First-principles data

We ran DFT-r2SCAN on PbInTm₆ (space group Fm-3m, no. 225) and found that its density is 10.16 g/cm³ and its states at Fermi level is 0.79 per eV per atom. When LiBaBi (space group P63/mmc) is calculated with DFT-PBE, the volume is 33.8 Å³ per atom. When MnNi₂O₄ (space group Imma, no. 74) is calculated with DFT-r2SCAN, the largest atomic moment is 2.83 μB, the magnetisation is 0.51 T and the size of the spin polarisation at Fermi level is 100 %. We ran r²SCAN+U on RuNiSr₄O₈ (space group Cmmm, no. 65) and found that its volume is 13.4 Å³ per atom. When WSrBa₂O₆ (space group C2/m, no. 12) is calculated with DFT-r2SCAN, the density is 6.73 g/cm³, the energy above competing phases is -37 meV/atom and the cohesive energy is 6.08 eV/atom. We ran DFT-r2SCAN on BeCo₂Hf (space group Fm-3m, no. 225) and found that its formation energy is -0.19 eV per atom. We ran DFT-r2SCAN on NaPdF4 (space group P21/c) and found that its computed least direct gap is 1.06 eV. When Cs2NaTlF6 (space group Fm-3m) is calculated with HSEsol, the computed least direct gap is 5.79 eV, the computed band gap with spin-orbit coupling is 5.76 eV, the density is 5.66 g/cm³ and the energy above competing phases is -33 meV/atom. We ran r²SCAN with independent particles and HSE06's gap, where absorption reaches 1 per μm on Lu₂CaO₄ (space group Fd-3m, no. 227) (gap: HSE06, wavelength: 589, thickness: 500) (remark: by direct transitions alone, 0.10 eV above the indirect gap) and found that its photon energy at which absorption reaches 1 per μm is 5.54 eV. When Ru₃Co₄Sc₁₂ (space group Immm, no. 71) is calculated with DFT-r2SCAN, the formation energy is -0.20 eV per atom. When MnCu₂GeS₄ (space group Pmn2₁, no. 31) is calculated with DFT-r2SCAN, the density is 4.18 g/cm³, the energy above competing phases is 0 meV/atom and the cohesive energy is 3.93 eV/atom. When it is measured, the density is 4.11 g/cm³ (orthorhombic, X-ray density). We ran r²SCAN+U on TiRbI₃ (space group Pnma, no. 62) and found that its density is 4.17 g/cm³ and its energy above competing phases is 8 meV/atom. We ran DFT-r2SCAN on Pd₂K₃CsH₄ (space group P4/mmm, no. 123) and found that its volume is 22.5 Å³ per atom. When GaLaN₂ (space group P2₁/c, no. 14) is calculated with DFT-PBE, the magnetic moment is 0.00 μB per atom. We ran PBEsol+DMFT at 600 K with a fixed double counting, paramagnetic on Sn₂Co₂Th (space group P4/nmm, no. 129) and found that its paramagnet's gap by DMFT is 0.0 eV, its mass enhancement by DMFT is 1.5, its electronic heat capacity coefficient γ by DMFT, per formula unit is 21.7 mJ/(mol K²), its largest instantaneous local moment along one axis by DMFT is 1.47 μB and its paramagnet's largest lasting local moment along one axis by DMFT is 0.5 μB. When Fe₅Li₉O₁₄ (space group P1, no. 1) is calculated with r²SCAN+U, the density is 3.93 g/cm³ and the energy above competing phases is 22 meV/atom.